Calculated properties

Formula  Symmetry  Theory  Remark  ΔH_mix relative to K₃ScF₆ (C2/m) and K₃ScH₆ (C2/m) [meV per atom]
ScK₃H₄F₂  P1̄  DFT-LDA  doubtful: it includes the strain energy of another functional's geometry  -4.120